With r2SCAN meta-GGA, we obtain for Sc5S7 [C2/m] a net spin moment of 0.00 μB per atom. Calculations on orthorhombic Ba2Rh2Sn [Immm] with r2SCAN meta-GGA yield a net spin moment of 0.00 μB per atom. Calculations on HfZrSeS5 [Pm] with r2SCAN meta-GGA yield a net spin moment of 0.00 μB per atom. Calculations on orthorhombic Ga4GdNi [Cmcm] with r2SCAN meta-GGA yield a net spin moment of 0.00 μB per atom. Calculations on Ba2BiSb2 [Immm] with r2SCAN+rVV10 yield a net spin moment of 0.00 μB per atom. Calculations on tetragonal AgPrSb2 [P4/nmm] with r2SCAN+rVV10 (remark: 4f moments left out) yield a net spin moment of 0.00 μB per atom. Calculations on luzonite-type As4Ga3In with r2SCAN+rVV10 yield a net spin moment of 0.00 μB per atom. With r2SCAN meta-GGA, we obtain for orthorhombic Ag7Cr8PbS32Zr8 [Fmm2] (remark: the magnetic order is undecided) a net spin moment of 0.01 μB per atom. With r2SCAN+U, we obtain for monoclinic FeKO4P [P21/c] a net spin moment of 0.00 μB per atom. Calculations on rhombohedral Bi7Ge6InO24 [R3] with r2SCANh yield a net spin moment of 0.00 μB per atom. Calculations on tetragonal GaSb3Zr2 [P-4m2] with r2SCAN+rVV10 yield a net spin moment of 0.00 μB per atom. With r2SCAN+U, we obtain for Li2CoSnO4 [P2/m] a net spin moment of 0.00 μB per atom. With r2SCAN+rVV10, we obtain for monoclinic BiClHgO2 [P21/m] a net spin moment of 0.00 μB per atom. As measured, FeLaO3 (Pnma) has a saturation moment per atom of 0.0088 μB (orthorhombic perovskite, single crystal, in a saturating field, weak ferromagnetic moment of canted antiferromagnet). Calculations on lanthanum orthoferrite (FeLaO3) with HSE06 hybrid DFT yield a net spin moment of 0.00 μB per atom. Calculations on triclinic Nd4O22Si4V5 [P-1] with r2SCAN+U (remark: 4f moments left out; the magnetic order is undecided) yield a net spin moment of 0.26 μB per atom. Calculations on orthorhombic N6Ta3Y [Pnma] with DFT-LDA yield a net spin moment of 0.00 μB per atom.